DFT results

## Ca4Sr2Sb3F2 in #139
r2SCAN+rVV10 results
shear modulus μ: 29.4 GPa
E-modulus: 73.1 GPa
Poisson's coefficient ν: 0.24
density: 4.17 g/cm3
hydrostatic bulk modulus: 47.0 GPa
universal anisotropy factor AU: 0.19

## Zr3Ir2Zn in P4/mmm
r²SCAN results
spectral width of the hyperbolic regime: 0.00 eV
mean imaginary dielectric constant ε₂ due to interband transitions at wavelengths of 800 to 2500 nm: 37

## BiSnNb in #70
r²SCAN results
wavelength of the reflectance dip: 520 nm
reflectance at the dip minimum: 53 %

## BaPdPtSn2 in P4/nmm
r²SCAN results
worst-axis ρ0λ: 38.3 ×10⁻¹⁶ Ω m²

## Ir5Ru2Cr in #42
r²SCAN results
elastic tensor component C44: 124 GPa
elastic tensor component C55: 201 GPa
elastic tensor component C66: 132 GPa

## Y2FeNi3Ge4 in P-4m2
r²SCAN results
Y 4d partial density of states at the Fermi level per eV per Y atom: 0.44
Fe 3d partial density of states at the Fermi level per eV per Fe atom: 0.81
Ni 3d partial density of states at the Fermi level per eV per Ni atom: 0.37
Ge 4s partial density of states at the Fermi level per eV per Ge atom: 0.023
Ge 4p partial density of states at the Fermi level per eV per Ge atom: 0.23

## C8H12Br4 in #14
r2SCAN+rVV10 results
bulk modulus B: 13 GPa

## AgCNH2S2 in I-42d
r²SCAN results
ΔE_hull: 76 meV/atom
cohesive energy Ec: 3.80 eV/atom
density: 3.40 g/cm3